{"compound": "rutile O₂Sn", "space_group": "P4₂/mnm, tetragonal", "system": "Au dopant on a Sn site (Au_Sn), defect charge of +1", "method": "hybrid DFT (HSE06)", "gold–oxygen distance for the 6 closest oxygen neighbors [Å]": 2.00, "force constant k of the Au–O stretch (6 nearest O atoms) [eV/Å²]": 13.2}
{"compound": "GaInO₄Zn", "space_group": "R3m, rhombohedral", "system": "Au dopant on a Zn site (Au_Zn), ordered approximant, net defect charge +1 e", "method": "DFT (r2SCAN)", "distance between Au and its nearest O neighbour [Å]": 2.02, "radial force constant of the shortest Au–O pair [eV/Å²]": 12.4, "2nd to 4th shortest Au–O interatomic distance [Å]": 2.04, "radial force constant k_r between Au and each of the 2nd to 4th closest neighbouring O atoms [eV/Å²]": 10.6, "Au–O distance (5th nearest O atom) [Å]": 2.52, "spring constant along the line from gold to the 5th closest oxygen atom [eV/Å²]": 1.2}
{"compound": "α-Al₂O₃", "space_group": "R-3c, rhombohedral", "system": "Au dopant on an Al site (Au_Al), net charge -2, off-centre Au in the optimised geometry", "method": "hybrid DFT (HSE06)", "d(Au–O) for the 3 closest O neighboring Au or its starting site [Å]": 2.07, "Au–O stretching force constant for the 3 nearest O atoms among the neighbors of Au and of its initial site [eV/Å²]": 11.7, "distance r(Au–O) to the 4th–6th closest O (counting the neighbours of Au and those of its starting position) [Å]": 2.65, "radial force constant for the 4th to 6th shortest Au–O contacts (counting O atoms neighbouring Au or its unrelaxed site) [eV/Å²]": 2.3}